monoclinic AgAlO3SZn2 (space group No. 8) by PBEsol → volume 13.7 A^3/atom
orthorhombic C2N2NbTi3 (space group No. 65) by PBEsol → lowest optical-branch frequency at the BZ center (negative for an imaginary mode) 138.3 cm-1, λ_ep 0.614, electronic MFP λ_e (T = 300 K) 4.835 nm
tetragonal Ru4Ti (space group No. 87) by PET-MAD-S 1.6 (machine-learned potential) (remark: without LO-TO splitting) → ω_max(Γ) 234 cm-1
MnPtF6 (space group R-3) by HISS → computed band gap 4.96 eV
monoclinic AgBaNaS2SnTe2 (space group No. 5) by PET-OMAD-S (machine-learned potential) (remark: doubtful: the cell and its end members may not have kept one structure) → ΔE_mix vs. I-4 NaBaAgSnS4 and I-4 NaBaAgSnTe4 17.51 meV atom⁻¹
rhombohedral S2Te5Zn7 (space group No. 160) by r²SCAN → unit cell dimension a 4.189 angstrom, c lattice constant 71.66 angstrom, density 5.306 g cm⁻³, average nearest-neighbor distance 2.510 angstrom
orthorhombic Cu2MgTa (space group No. 47) by PBEsol → density of electronic states g(E) within roughly 0.2 eV on either side of the Fermi level 0.594 states/eV per atom, Fermi velocity averaged over the Fermi surface 5.641 10⁵ m/s, shear modulus (VRH average) 50.09 GPa, VRH Young's modulus 131.9 GPa, direction-averaged ω_p 6.394 eV, direction-averaged resistivity scaling figure of merit (ρ_0λ) 7.950 10⁻¹⁶ Ω m²
triclinic BrCaI2K (space group No. 1), under biaxial strain of +2% in the (001) plane by GW (G0W0 from r2SCAN) → computed band gap 6.35 eV
orthorhombic Mo5Ti (space group No. 65), keeping the VMo5 lattice by r²SCAN (remark: without LO-TO splitting) → ω_max(Γ) 298 cm-1
L12 GeNi3 by PBEsol (remark: doubtful: the average over energy may be far from the value at the Fermi level itself, and can even change the other way) → density of electronic states g(E) within roughly 0.2 eV on either side of the Fermi level 0.589 states/eV per atom
cubic AlBBe (space group No. 216) by r2SCAN+SOC → heat of formation -0.09 eV per atom
tetragonal lead diselenide (PbSe2) (space group No. 136) by r²SCAN → lowest optical-branch frequency at the BZ center (negative for an imaginary mode) -60.31 cm-1
tetragonal As4BeCdSi2 (space group No. 82) by PET-MAD-S 1.6+D3(BJ) (machine-learned potential) (remark: without LO-TO splitting) → ω_max(Γ) 499 cm-1
A15 AuTa3 by HSE06 → heat of formation -0.04 eV per atom
orthorhombic Mg4S5Sn (space group No. 71) by optB88-vdW → m_h* (harmonic average over directions) 0.253 m_0
rhombohedral BaO6Se2Sr (space group No. 148), ε = +1.5% along [1-100], all other strain components zero by PBEsol (remark: without LO-TO splitting) → ω_max(Γ) 764 cm-1
rhombohedral AuInPtSr (space group No. 160) by r²SCAN → heat of formation -0.72 eV per atom
rhombohedral Ga2HgSe2 (space group No. 166) by PET-OMat-S (machine-learned potential) (remark: doubtful: it relaxed to a cell whose proportions differ from the given one's by over 8%) → volume 31.0 A^3/atom
KRbAg2Se2 (space group P4mm) by DD-PBE0 → computed band gap 1.55 eV
trigonal AlGaN4Sc2 (space group No. 156) by r²SCAN → unit cell dimension a 3.327 angstrom, c lattice constant 10.57 angstrom, density 3.976 g cm⁻³, average nearest-neighbor distance 1.979 angstrom
Cr3IrN (space group Pm-3m) by rev-vdW-DF2 → density of electronic states g(E) within roughly 0.4 eV on either side of the Fermi level 1.206 states/eV per atom
triclinic GePd2S8Si (space group No. 2) by PET-OMAD-S+D3(BJ) (machine-learned potential) → heat of formation -0.52 eV per atom
tetragonal Ag4CaZn2 (space group No. 139) by WC → computed band gap 0.00 eV
rhombohedral HgMg4STe4 (space group No. 160) by LDA → average electron effective mass 0.10 m_0
orthorhombic CaO4Zn3 (space group No. 38) by r²SCAN → heat of formation -1.94 eV per atom
trigonal Al2Fe3Si (space group No. 164) by r²SCAN → density of electronic states g(E) within roughly 0.2 eV on either side of the Fermi level 0.765 states/eV per atom, spin polarization near the Fermi level -65.85 %, shear modulus (VRH average) 103.7 GPa, VRH Young's modulus 258.9 GPa, elastic stiffness coefficient c11 341.1 GPa, elastic stiffness coefficient c12 97.13 GPa
orthorhombic CdO3Sr2 (space group No. 71) by PBEsol → shear modulus (VRH average) 44.79 GPa, VRH Young's modulus 117.6 GPa, ν_VRH 0.312, polycrystalline longitudinal sound velocity 5.212 km/s, transverse sound velocity v_t of the polycrystalline aggregate 2.724 km/s
trigonal Co2SiSn2 (space group No. 164) by MACE-MPA-0 (machine-learned potential) → volume 16.9 A^3/atom
trigonal CaGa2Ni2Sc (space group No. 164) by HSE06 → volume 18.1 A^3/atom
monoclinic Ga4LuS8Sc (space group No. 12) by PBEsol → bulk modulus 74 GPa
monoclinic CuLi5O4 (space group No. 12), ε_biax = -1.5% in the (100) plane, all other strains zero by r²SCAN (remark: without LO-TO splitting) → ω_max(Γ) 678 cm-1
tetragonal CaGe2PtSi (space group No. 107), ε_biax = +2.4% in the (110) plane, all other strains zero by PET-OMat-S (machine-learned potential) → lowest optical-branch frequency at the BZ center (negative for an imaginary mode) 85.16 cm-1